Calculated properties

r2SCAN+rVV10 predicts that a free-standing (101) film of 3 cation layers cut from tetragonal (P42/nmc) ZrO2 (indexed on a 3.6 × 3.6 × 5.2 Å cell, with 4 × (O replaced by 2 F) on each face per 45 Å² cell) (remark: not checked against measurements; it may have no barrier to the lower form; only metastable) has an effective coordination number in cation layer 1 from the surface, averaged over both faces of 6.3 and an effective coordination number in cation layer 2 from the surface, averaged over both faces of 7.1.